Calculated properties

Crystal, System, Theory, Remark, "Initial-state contribution to the Ga 2p XPS binding-energy shift from the pristine crystal, averaged over 12 atoms 3.2 Å from the defect centre [eV]"
wurtzite gallium nitride, "point defect As_Ga, defect charge of +2", r2SCAN, "such values missed their lab check, which had only other elements", 0.96